{"formula": "RbK3(SeO4)2", "sg": "P-3m1, #164", "xc": "r2SCAN", "energy above the convex hull [meV per atom]": 40, "energy of cohesion [eV atom⁻¹]": 3.73, "crystal density [g/cm3]": 3.11}
{"formula": "YIn3Te4", "sg": "R-3m, #166", "xc": "r²SCAN+rVV10", "N_4d(EF) of Y in states/(eV·Y atom)": 0.094, "N_5s(EF) of In in states/(eV·In atom)": 0.19, "N_5p(EF) of In in states/(eV·In atom)": 0.11, "N_5s(EF) of Te in states/(eV·Te atom)": 0.007, "N_5p(EF) of Te in states/(eV·Te atom)": 0.14}
{"formula": "TlNpCl5", "sg": "C2/c, #15", "xc": "r²SCAN+U", "mean Bader atomic volume of thallium [Å^3]": 33.5, "mean Bader atomic volume of neptunium [Å^3]": 18.6, "mean Bader atomic volume of chlorine [Å^3]": 34.5}
{"formula": "CuCrSnSe4", "sg": "Imma", "xc": "r2SCAN", "compression modulus [GPa]": 72}